Simulation summary

Tl3CdNa4 (P-4m2, no. 115), -3% biaxial strain in the (100) plane, other dimensions held; PBEsol; density of electronic states g(E) within roughly 0.2 eV on either side of the Fermi level 0.256 states/eV per atom
beta′-ZnCu, at 10 GPa; rSCAN; density of electronic states g(E) within roughly 0.2 eV on either side of the Fermi level 0.226 states/eV per atom; mean Fermi velocity ⟨vF⟩ 14.25 10⁵ m/s
MoW2Si6 (C2/m, no. 12), +2.4% uniaxial strain along [001], other dimensions held; PBE (remark: doubtful); density of electronic states g(E) within roughly 0.2 eV on either side of the Fermi level 0.096 states/eV per atom
SnSi4C3Ge2 (R3m, no. 160), at 2 GPa; GFN1-xTB (tight binding); density of electronic states g(E) within roughly 0.2 eV on either side of the Fermi level 0.114 states/eV per atom
Heusler Fe2MnGe; PBEsol; density of electronic states g(E) within roughly 0.2 eV on either side of the Fermi level 1.017 states/eV per atom; mean Fermi velocity ⟨vF⟩ 1.359 10⁵ m/s; near-EF spin polarization 94.50 %; largest atomic spin magnetic moment 2.532 Bohr magnetons; ħω_p (directional average) 2.644 eV; ρ0λ averaged over transport directions 12.67 10⁻¹⁶ Ω m²
TaWO4 (Cmmm), at 5 GPa; PBE (remark: doubtful); density of electronic states g(E) within roughly 0.2 eV on either side of the Fermi level 0.418 states/eV per atom
SnInPt (F-43m, no. 216), +3.6% uniaxial strain along [001]; PBEsol; density of electronic states g(E) within roughly 0.2 eV on either side of the Fermi level 0.320 states/eV per atom; mean Fermi velocity ⟨vF⟩ 10.15 10⁵ m/s; energy difference ΔE with respect to the unstrained lattice 8.100 meV per atom; uniaxial stress σ (positive in tension) 3.237 GPa
Pb3ZrC4 (Pm, no. 6), at 3 GPa; r²SCAN+rVV10; density of electronic states g(E) within roughly 0.2 eV on either side of the Fermi level 0.239 states/eV per atom
TiCrSiN (R3m, no. 160); PBEsol; density of electronic states g(E) within roughly 0.2 eV on either side of the Fermi level 0.933 states/eV per atom; mean Fermi velocity ⟨vF⟩ 2.207 10⁵ m/s; near-EF spin polarization -3.86 %; largest atomic spin magnetic moment 0.455 Bohr magnetons
Sc2Y2BN5 (I4/mmm, no. 139); PBEsol; density of electronic states g(E) within roughly 0.2 eV on either side of the Fermi level 0.054 states/eV per atom
WNbSSe3 (P3m1, no. 156), +1% biaxial strain in the (0001) plane; PBE+D3(BJ); density of electronic states g(E) within roughly 0.2 eV on either side of the Fermi level 0.456 states/eV per atom
WNbS4 (Cm, no. 8), -4.5% uniaxial strain along [010]; rev-vdW-DF2; density of electronic states g(E) within roughly 0.2 eV on either side of the Fermi level 0.522 states/eV per atom; energy difference ΔE with respect to the unstrained lattice 26.36 meV per atom; uniaxial stress σ (positive in tension) -10.36 GPa
PtNi3SiGe3 (Pm), +0.8% biaxial strain in the (001) plane; PBE; density of electronic states g(E) within roughly 0.2 eV on either side of the Fermi level 0.302 states/eV per atom; energy difference ΔE with respect to the unstrained lattice 1.282 meV per atom; mean in-plane stress (negative in compression) 1.755 GPa
In2SnS2Te2 (I-4m2, no. 119); r2SCAN; density of electronic states g(E) within roughly 0.2 eV on either side of the Fermi level 0.228 states/eV per atom
CdMgSc6C2 (Fm-3m, no. 225), +3% biaxial strain in the (001) plane, other dimensions held; r2SCAN; density of electronic states g(E) within roughly 0.2 eV on either side of the Fermi level 1.044 states/eV per atom
MoN (P6_3/mmc, no. 194); PBE; density of electronic states g(E) within roughly 0.2 eV on either side of the Fermi level 0.381 states/eV per atom